First-principles data

amorphous SiO$_{2}$ surface with an OH density of 4.1 nm⁻², inhibitor layer of 1-hexyne (bound by BuCCH + H* → C6H11*), 1.45 nm² surface unit cell / optB88-vdW//r2SCAN+rVV10 (remark: r2SCAN+rVV10 missed its lab check on layers' densities and losses; one patch of a glass that a learned potential made; the slab has a lower form; this layer may not form) / incremental reaction energy per molecule from 0 to 0.7 molecules per nm² -2.04 eV / incremental reaction energy per molecule from 0.7 to 1.4 molecules per nm² -1.58 eV / incremental reaction energy per molecule from 1.4 to 2.1 molecules per nm² -1.93 eV / incremental reaction energy per molecule from 2.1 to 2.8 molecules per nm² -1.76 eV / incremental reaction energy per molecule from 2.8 to 3.4 molecules per nm² -1.66 eV / incremental reaction energy per molecule from 3.4 to 4.1 molecules per nm² -1.19 eV
Ru(0001) (clean surface), inhibitor layer of hexamethyldisilazane (bound by SiMe3(NHSiMe3) → Si2C6H18N* + ½ H2), 1.57 nm² surface unit cell / r2SCAN+rVV10 (remark: this method missed its lab check on layers' densities and losses; its electronic state is in doubt) / incremental reaction energy per molecule from 1.9 to 2.5 molecules per nm² -0.47 eV
W(110) (clean surface), inhibitor layer of butanoic acid (bound by nPrCOOH → C4H7O* + O* + ½ H2), 1.48 nm² surface unit cell / RPBE//r2SCAN+rVV10 (remark: r2SCAN+rVV10 missed its lab check on layers' densities and losses; the first product reacted further) / incremental reaction energy per molecule from 0 to 0.7 molecules per nm² -2.34 eV / incremental reaction energy per molecule from 0.7 to 1.3 molecules per nm² -2.44 eV / incremental reaction energy per molecule from 1.3 to 2 molecules per nm² -2.21 eV / incremental reaction energy per molecule from 2 to 2.7 molecules per nm² -2.11 eV / incremental reaction energy per molecule from 2.7 to 3.4 molecules per nm² -0.69 eV / incremental reaction energy per molecule from 3.4 to 4 molecules per nm² -0.81 eV
Mo(110) (clean surface), inhibitor layer of HCOOH (bound by HCOOH → CHO2* + ½ H2), 1.54 nm² surface unit cell / RPBE//r2SCAN+rVV10 (remark: r2SCAN+rVV10 missed its lab check on layers' densities and losses; the full layer is bonded otherwise than a lone molecule) / incremental reaction energy per molecule from 6.5 to 7.2 molecules per nm² -0.78 eV
Cu(111) (clean surface), inhibitor layer of (dimethylamino)dimethyl(octyl)silane (bound by SiMe2(nOct)(NMe2) → SiC12H28N* + ½ H2), 1.48 nm² surface unit cell / RPBE//r2SCAN+rVV10 (remark: r2SCAN+rVV10 missed its lab check on layers' densities and losses) / incremental reaction energy per molecule from 0 to 0.7 molecules per nm² 2.17 eV / incremental reaction energy per molecule from 0.7 to 1.3 molecules per nm² 2.41 eV / incremental reaction energy per molecule from 1.3 to 2 molecules per nm² 2.50 eV
amorphous Al$_{2}$O$_{3}$ surface with an OH density of 7.2 nm⁻², inhibitor layer of FC6H4NH2 (bound by FC6H4NH2 + OH* → C6H5NF* + H2O), 1.11 nm² surface unit cell / r2SCAN+rVV10 (remark: this method missed its lab check on layers' densities and losses; one patch of a glass that a learned potential made; the slab has a lower form) / incremental reaction energy per molecule from 0 to 0.9 molecules per nm² 0.04 eV / incremental reaction energy per molecule from 0.9 to 1.8 molecules per nm² 0.04 eV / incremental reaction energy per molecule from 1.8 to 2.7 molecules per nm² 0.21 eV
amorphous HfO2 with 6.7 OH per nm², inhibitor layer of CF3COOH (bound by CF3COOH + OH* → C2O2F3* + H2O), 1.19 nm² cell / optB88-vdW//r2SCAN+rVV10 (remark: r2SCAN+rVV10 missed its lab check on layers' densities and losses; one patch of a glass that a learned potential made) / incremental reaction energy per molecule from 0 to 0.8 molecules per nm² -0.89 eV / incremental reaction energy per molecule from 0.8 to 1.7 molecules per nm² -0.91 eV / incremental reaction energy per molecule from 1.7 to 2.5 molecules per nm² -0.73 eV / incremental reaction energy per molecule from 2.5 to 3.3 molecules per nm² -0.61 eV / incremental reaction energy per molecule from 3.3 to 4.2 molecules per nm² -0.19 eV / incremental reaction energy per molecule from 4.2 to 5 molecules per nm² 0.20 eV
clean anatase TiO$_{2}$(101) surface, ordered monolayer of the sulfonic acid C8H18O3S (R-SO3H → RSO3* + H*, R = octyl, H* on a surface anion) / BEEF-vdW on rev-vdW-DF2 geometries (remark: not checked against measurements; a small difference, which magnifies errors) / energy change per molecule added on taking the packing density from 2.58 to 3.45 per nm² (negative if energy is released) -1.9 eV / energy change per molecule added on taking the packing density from 3.45 to 5.17 per nm² (negative if energy is released) -0.5 eV
bare Cu2O(111), ordered monolayer of the thiol C11H24S (R-SH → RS* + H*, R = undecyl, H* on a surface anion) / optB88-vdW on rev-vdW-DF2 geometries (remark: not checked against measurements; a non-stoichiometric surface may be more stable; a small difference, which magnifies errors; at one density or more, the molecules pull a cation off the surface, and may etch it; at one density or more, includes a rearrangement of the surface) / energy change per molecule added on taking the packing density from 3.23 to 4.84 per nm² (negative if energy is released) -3.0 eV
pristine m-WO$_{3}$(001), ordered monolayer of the alcohol C18H38O (R-OH → RO* + H*, R = octadecyl, H* on a surface anion) / optB88-vdW on rev-vdW-DF2 geometries (remark: not checked against measurements; a small difference, which magnifies errors; at one density or more, protons moved, so the layer isn't quite the equation's product) / energy change per molecule added on taking the packing density from 1.84 to 3.69 per nm² (negative if energy is released) -3.5 eV